Simulation summary

| crystal | symmetry | case | method | defect formation energy ΔH_D,q (q = +1, E_F = E_V) [eV] | defect formation energy ΔH_D,q (q = 0, E_F = E_V) [eV] | defect formation energy ΔH_D,q (q = -1, E_F = E_V) [eV] |
|---|---|---|---|---|---|---|
| Sn₃TeSe₈ | R3̄m | Sb-on-Sn substitution (Sb_{Sn}), optimal growth conditions for forming the defect | r²SCAN+rVV10 with HSE06 band edges | 0.08 | 0.22 | 0.47 |